Computed values

Calculations on hexagonal perovskite Nb4Ba5O15 with DFT-r2SCAN yield a C11 of 238 GPa, a C12 of 80.2 GPa, a C13 of 70.5 GPa, a C33 of 190 GPa, a C44 of 51.9 GPa and a C14 of 17.2 GPa.
With r²SCAN+rVV10, we obtain for triclinic V2TiTe6 (P-1, no. 2) a C44 of 22.9 GPa, a C55 of 11.0 GPa, a C66 of 12.1 GPa, a C14 of 0.8 GPa, a C15 of -0.5 GPa and a C16 of -0.6 GPa.